{"compound": "UGe2", "space_group": "Cmmm", "method": "r2SCAN", "modulus of elasticity in shear [GPa]": 56.5, "elastic modulus (E) [GPa]": 138, "Poisson's ratio ν": 0.22, "density ρ [g/cc]": 9.99, "bulk modulus [GPa]": 78.4, "universal anisotropic index": 0.87}
{"compound": "BaMg5Au3", "space_group": "Cmcm, orthorhombic", "method": "r2SCAN", "Drude plasma frequency [eV]": 4.41, "rms band velocity at the Fermi level [×10⁵ m/s]": 5.80, "product of resistivity and mean free path [×10⁻¹⁶ Ω m²]": 16.4, "minimum unscreened plasma frequency [eV]": 3.26, "ħω_p (max) [eV]": 5.15, "resistivity scaling figure of merit ρλ for the best axis [×10⁻¹⁶ Ω m²]": 12.4}
{"compound": "Cs2VTe3", "space_group": "Cmcm", "method": "r2SCAN+rVV10", "electron effective mass [m₀]": 1.80}
{"compound": "Cs2NdGdS4", "space_group": "P-3m1, trigonal", "method": "r2SCAN+rVV10", "remark": "4f levels left out", "computed smallest valence-to-conduction band separation at the same k-point [eV]": 2.48}